Computed values

Within r²SCAN+rVV10 with HSE06 band edges, orthorhombic CaTiO$_{3}$(010)/tetragonal BaSrTi$_{2}$O$_{6}$(110) [perovskite (100)] is found to have a VBM of CaTiO$_{3}$ relative to BaSrTi$_{2}$O$_{6}$ of -0.382 eV and a CBM of CaTiO$_{3}$ relative to BaSrTi$_{2}$O$_{6}$ of 0.239 eV.